Calculated properties

Within PBEsol, Ir2CoAl4 (P4/mmm) (remark: without LO-TO splitting) is found to have an ω_max(Γ) of 384 cm⁻¹. γ-TiAl (P4/mmm) (+2.25% uniaxial strain along [110], other dimensions held) was studied in PBEsol (remark: without LO-TO splitting), where its ω_max(Γ) equals 302 cm⁻¹. Pd4In3 (R-3) was studied in PET-OMAD-S (machine-learned potential) (remark: without LO-TO splitting), where its ω_max(Γ) equals 190 cm⁻¹. Au2CdGeS3Se (Cm) was studied in PET-OMat-S (machine-learned potential) (remark: without LO-TO splitting), where its ω_max(Γ) equals 361 cm⁻¹. Within PET-OMAD-S (machine-learned potential), CdPbAs2 (Amm2) (remark: without LO-TO splitting) is found to have an ω_max(Γ) of 221 cm⁻¹. Within PET-OMat-S (machine-learned potential), Sc4Ru3Pd (Cmmm) (remark: without LO-TO splitting) is found to have an ω_max(Γ) of 301 cm⁻¹. Within SevenNet-l3i5 (machine-learned potential), Pb4Nb2O9 (P6_3/m) (remark: without LO-TO splitting) is found to have an ω_max(Γ) of 746 cm⁻¹. Within rVV10, C4H7I2NS2 (Cc) (remark: without LO-TO splitting) is found to have an ω_max(Γ) of 3079 cm⁻¹. Within PET-MAD-S 1.6 (machine-learned potential), WPS5 (C2/c) (remark: without LO-TO splitting) is found to have an ω_max(Γ) of 527 cm⁻¹. Within MACE-MPA-0 (machine-learned potential), NbRh5 (Cmmm) (remark: without LO-TO splitting) is found to have an ω_max(Γ) of 199 cm⁻¹. Within MACE-MPA-0 (machine-learned potential), V4IrNi3 (R-3m) (remark: without LO-TO splitting) is found to have an ω_max(Γ) of 251 cm⁻¹. Within PET-OMAD-S+D3(BJ) (machine-learned potential), GaAl5P4Sb2 (Cm) (remark: without LO-TO splitting) is found to have an ω_max(Γ) of 441 cm⁻¹.